DFT results

r2SCAN+rVV10 gives GeNbTe (P4/nmm) a plasma frequency of 3.29 eV, a rms Fermi velocity of 4.35 ×10⁵ m/s, a resistivity times mean free path of 20.5 ×10⁻¹⁶ Ω m², a lowest plasma frequency of 1.56 eV, a highest plasma frequency of 3.87 eV and a resistivity times mean free path along best axis of 14.9 ×10⁻¹⁶ Ω m².
r2SCAN gives BaLa(BO3)2 (R-3) a volume of 15.7 Å³/atom.
r2SCAN+rVV10 predicts that Re2O5(SO4)2 (Pba2) has a formation energy of -1.47 eV/atom.
r2SCAN gives Ni6Rh5Pt (Immm) a sizes of spin moments (with spin-orbit coupling, Ni) of 0.99 μB, a sizes of spin moments (with spin-orbit coupling, Rh) of 0.90 μB, a sizes of spin moments (with spin-orbit coupling, Pt) of 0.38 μB and a net spin moment (with spin-orbit coupling) of 10.26 μB per formula unit.
r2SCAN gives Sr2Cu4SnGe3 (P-4m2) a unscreened plasma energy of free electrons of 5.45 eV, a least unscreened plasma energy over polarisations of 4.60 eV, a lowest plasmon of 13.34 eV, a plasmonic quality −ε1/ε2 at 633 nm of 0.97, a sunlight absorbed by an opaque piece of 37 % and a daylight through a 10 nm film of 51 %.
r2SCAN+rVV10 gives Rb2TlVSe4 (I-42m) an electrons per atom (filled shells, Rb 4p) of 6.0, a band centre from the valence band top (filled shells, Rb 4p) of -10.39 eV, an electrons per atom (filled shells, Tl 6s) of 1.8, a band centre from the valence band top (filled shells, Tl 6s) of -4.01 eV, an electrons per atom (filled shells, Tl 6p) of 1.1 and an electrons per atom (filled shells, V 3d) of 3.7.
r2SCAN predicts that BaFeGe2 (C2/m) has a mean Bader basin volume (Ba) of 26.0 Å³, a mean Bader basin volume (Fe) of 15.8 Å³ and a mean Bader basin volume (Ge) of 25.5 Å³.
HSE06 gives TlYHgF6 (P312) a calculated band gap of 4.28 eV.
r2SCAN gives LaMg2TaN4 (Pmn21) a mean Bader basin volume (La) of 20.8 Å³, a mean Bader basin volume (Mg) of 5.5 Å³, a mean Bader basin volume (Ta) of 12.2 Å³ and a mean Bader basin volume (N) of 19.0 Å³.
r2SCAN predicts that Dy3Tl5 (Cmcm) has a volume of 26.4 Å³/atom.
HSE06 gives Li3MnTeO6 (C2) a calculated least direct gap of 3.60 eV and a calculated band gap with spin-orbit coupling of 3.58 eV.
r2SCAN+rVV10 predicts that Sr2ScInTe5 (Cmc21) has a shear modulus of 18.9 GPa, a Young's modulus of 48.2 GPa, a Poisson ratio of 0.28, a density of 5.46 g/cm³, a hydrostatic bulk modulus of 35.6 GPa and a universal anisotropy index of 0.31.